Simulation summary

Within CCSD(T)//ωB97X-D3(BJ), the H⁻ + TiH2(SH)⁺ (rearranged) ion-pair channel of gas-phase TiH3(SH) under electron impact (remark: not checked against measurements) is found to have a thermochemical threshold energy at 0 K of 9.00 eV. Within r²SCAN-D4//ωB97X-D3(BJ), the gas-phase dissociative electron attachment e⁻ + AlF3(NCMe) → AlF2(NCMe)⁻ (as loosely held pieces) + F (NCMe: acetonitrile) (remark: not checked against measurements) is found to have a thermochemical threshold energy at 0 K of 5.53 eV. Within r²SCAN-D4//ωB97X-D3(BJ), the reaction Rh(CO)(PF3)(g) + e⁻ → Rh(CO)⁻(g) + PF3(g) (remark: not checked against measurements) is found to have a thermochemical threshold energy at 0 K of 0.42 eV. Within PBE0-D3(BJ)//ωB97X-D3(BJ), the gas-phase dissociative electron attachment e⁻ + GaMe(OSiMe3) → GaMe + OSiMe3⁻ (remark: not checked against measurements) is found to have a thermochemical threshold energy at 0 K of 0.30 eV. Within PBE0-D3(BJ)//ωB97X-D3(BJ), the gas-phase dissociative ionization e⁻ + MgH(NEtMe) → MgH⁺ + NEtMe + 2 e⁻ (remark: not checked against measurements) is found to have a thermochemical threshold energy at 0 K of 9.84 eV. the gas-phase dissociative electron attachment e⁻ + Ir(chd) → Ir⁻ + chd (chd: 1,3-cyclohexadiene) was studied in PBE0-D3(BJ)//ωB97X-D3(BJ) (remark: not checked against measurements), where its thermochemical threshold energy at 0 K equals 0.95 eV. the gas-phase dissociative electron attachment e⁻ + nPrNH2 → NH2CH2CH2 + CH3⁻ (parent molecule: propylamine) was studied in ωB97M-V//ωB97X-D3(BJ) (remark: not checked against measurements), where its thermochemical threshold energy at 0 K equals 3.74 eV. the gas-phase dissociative ionization e⁻ + AlMe3(PMe3) → AlMe2(PMe3) + CH3⁺ + 2 e⁻ was studied in r²SCAN-D4//ωB97X-D3(BJ) (remark: not checked against measurements), where its thermochemical threshold energy at 0 K equals 13.39 eV. the gas-phase dissociative electron attachment e⁻ + InMe(NEt2) → In(NEt2)⁻ + CH3 was studied in r²SCAN-D4//ωB97X-D3(BJ) (remark: not checked against measurements), where its thermochemical threshold energy at 0 K equals 0.48 eV. Within ωB97M-V//ωB97X-D3(BJ), the gas-phase dissociative ionization e⁻ + RuCp2 → RuCp + Cp⁺ + 2 e⁻ (remark: not checked against measurements) is found to have a thermochemical threshold energy at 0 K of 14.17 eV. the gas-phase dissociative ionization e⁻ + Ir(Me-amd) → Ir + Me-amd⁺ (rearranged) + 2 e⁻ (Me-amd: N,N'-dimethylacetamidinato) was studied in B2GP-PLYP-D3(BJ)//ωB97X-D3(BJ) (remark: not checked against measurements; includes a large, rough spin-orbit shift), where its thermochemical threshold energy at 0 K equals 11.38 eV. the gas-phase dissociative electron attachment e⁻ + Ti(MeCp)F3 → TiF3 + MeCp⁻ was studied in ωB97M-V//ωB97X-D3(BJ) (remark: not checked against measurements), where its thermochemical threshold energy at 0 K equals 1.40 eV. the gas-phase ion-pair formation e⁻ + MoO2Cl(OtBu) → MoOCl(OtBu)⁺ + O⁻ + e⁻ was studied in PBE0-D3(BJ)//ωB97X-D3(BJ) (remark: not checked against measurements), where its thermochemical threshold energy at 0 K equals 12.64 eV. the gas-phase dissociative ionization e⁻ + CH2FCF2 → CF2 + CH2F⁺ + 2 e⁻ (parent molecule: 1,1,2-trifluoroethyl radical) was studied in ωB97M-V//ωB97X-D3(BJ) (remark: not checked against measurements), where its thermochemical threshold energy at 0 K equals 11.29 eV. the gas-phase dissociative ionization e⁻ + BMe(OH) → BMe + OH⁺ + 2 e⁻ was studied in r²SCAN-D4//ωB97X-D3(BJ) (remark: not checked against measurements), where its thermochemical threshold energy at 0 K equals 18.47 eV. Within r²SCAN-D4//ωB97X-D3(BJ), the gas-phase dissociative electron attachment e⁻ + SnF3 → SnF2 + F⁻ (remark: not checked against measurements) is found to have a thermochemical threshold energy at 0 K of -0.50 eV.